## ReCu₆Cs₈F₁₈ in Fm3̄m, #225
r2SCAN+U results
elastic shear modulus: 1 GPa
elastic modulus (E): 3 GPa

## FeRh2H in Immm
r²SCAN results
elastic shear modulus: 69 GPa
elastic modulus (E): 185 GPa

## Be₁₃Si₃B₆C₂ in P1, #1
r²SCAN results
elastic shear modulus: 195 GPa
elastic modulus (E): 423 GPa

## Ti7Mo3Te16 in Cm
r²SCAN results
elastic shear modulus: 30 GPa
elastic modulus (E): 72 GPa

## Pd5Hg8Te2 in P-4m2
r2SCAN+rVV10 results
elastic shear modulus: 19 GPa
elastic modulus (E): 54 GPa

## Ni₁₂Bi₈O₃₇ in P23, #195
r²SCAN results
elastic shear modulus: 74 GPa
elastic modulus (E): 184 GPa

## TlRbS₃ in P2₁, #4
r2SCAN+rVV10 results
elastic shear modulus: 8 GPa
elastic modulus (E): 20 GPa

## double perovskite strontium aluminum tantalate
r²SCAN results
elastic shear modulus: 119 GPa
elastic modulus (E): 295 GPa

## Ta2Co9Si in P-3m1
r²SCAN results
elastic shear modulus: 91 GPa
elastic modulus (E): 241 GPa

## NbO(PO₄) (niobium oxide phosphate) in Cc, #9
r²SCAN results
elastic shear modulus: 47 GPa
elastic modulus (E): 113 GPa

## Tc₂Mo₂Li₃NaO₁₂ in Pn3̄, #201
r2SCAN+U results
elastic shear modulus: 108 GPa
elastic modulus (E): 264 GPa

## post-spinel manganomanganic oxide
r2SCAN+U results
elastic shear modulus: 66 GPa
elastic modulus (E): 174 GPa

## AlNi₆Si in Fm3̄m, #225
r²SCAN results
elastic shear modulus: 108 GPa
elastic modulus (E): 279 GPa

## Sn₄FeY₂ in Amm2, #38
r²SCAN results
elastic shear modulus: 28 GPa
elastic modulus (E): 74 GPa

## FeCo in P63/mmc
r²SCAN results
elastic shear modulus: 50 GPa
elastic modulus (E): 138 GPa

## ZnRb₃SbSe in R3m, #160
r²SCAN results
elastic shear modulus: 3 GPa
elastic modulus (E): 8 GPa